DFT results

1. Cu$_{7}$Ge$_{2}$ in No. 11: r2SCAN density 8.90 g/cm³, energy above competing phases 8 meV/atom, cohesive energy 3.88 eV/atom, states at Fermi level 0.28 per eV per atom
2. Cr$_{2}$GeSb$_{4}$O$_{13}$ in No. 9: r2SCAN+U density 6.05 g/cm³, states at Fermi level 0.141 per eV per atom
3. LiCu2TaS4 in P-42m: r2SCAN+rVV10 density 4.16 g/cm³, energy above competing phases 35 meV/atom, cohesive energy 4.71 eV/atom
4. LiAl$_{2}$SbO$_{6}$ in No. 146: r2SCAN density 4.92 g/cm³, energy above competing phases 41 meV/atom, cohesive energy 5.38 eV/atom
5. CuCdGaS$_{3}$ in No. 8: r2SCAN density 4.58 g/cm³, energy above competing phases 28 meV/atom, cohesive energy 3.49 eV/atom
6. CsHf$_{12}$Ga$_{3}$C$_{6}$Bi$_{6}$ in No. 189: r2SCAN+rVV10 density 10.45 g/cm³, energy above competing phases 2 meV/atom, cohesive energy 6.17 eV/atom, states at Fermi level 0.39 per eV per atom
7. γ-Sn$_{3}$N$_{4}$: PBEsol density 7.41 g/cm³, energy above competing phases 92 meV/atom; vs experimental value: density = 7.42 g/cm³ (γ, spinel)
8. Ni$_{2}$PtAl$_{3}$ in No. 164: r2SCAN density 8.58 g/cm³, energy above competing phases 33 meV/atom, cohesive energy 5.08 eV/atom, states at Fermi level 0.40 per eV per atom
9. BaPa$_{2}$Re$_{2}$N$_{8}$ in No. 51: r2SCAN+rVV10 density 9.04 g/cm³, cohesive energy 6.44 eV/atom, states at Fermi level 0.26 per eV per atom
10. LaYO$_{2}$(CN$_{2}$) in No. 10: r2SCAN+rVV10 density 4.73 g/cm³, energy above competing phases 16 meV/atom, cohesive energy 6.89 eV/atom
11. Li$_{2}$MnZrO$_{4}$ in No. 119: r2SCAN+U density 4.45 g/cm³, energy above competing phases 19 meV/atom
12. Th$_{2}$MoTc$_{2}$CoSi$_{4}$ in No. 72: r2SCAN density 8.82 g/cm³, energy above competing phases 65 meV/atom, cohesive energy 5.96 eV/atom, states at Fermi level 0.71 per eV per atom
13. Ca$_{16}$La$_{7}$BeSb$_{8}$O$_{48}$ in No. 1: r2SCANh density 5.08 g/cm³
14. Ti$_{2}$Co$_{2}$Ga$_{10}$H in No. 107: r2SCAN density 7.14 g/cm³, cohesive energy 3.53 eV/atom, states at Fermi level 0.325 per eV per atom
15. Ac2AsS in R-3m: r2SCAN density 7.54 g/cm³, energy above competing phases -10 meV/atom, cohesive energy 5.29 eV/atom, states at Fermi level 0.34 per eV per atom
16. CuAg$_{5}$ in No. 129: r2SCAN density 10.23 g/cm³, energy above competing phases 26 meV/atom, cohesive energy 3.01 eV/atom, states at Fermi level 0.27 per eV per atom